Simulation summary

Compound	Symmetry	Method	Magnetic moment per atom [μ_B/atom]
Ru2ZnZr	No. 225	r2SCAN+rVV10	0.0
Ge7Nb6Ni16	No. 225	r2SCAN	0.0
AcC2Pa	No. 166	r2SCAN	0.0
AlB4Os3Ru2	No. 47	r2SCAN	0.0
Al2As2Sr	No. 166	r2SCAN+rVV10	0.0
Al11Ru2W2	No. 2	PBE	0.0
Al3Li2Mg	No. 141	PBEsol	0.0
ArBr6Cs2Pd	No. 225	r2SCAN+rVV10	0.0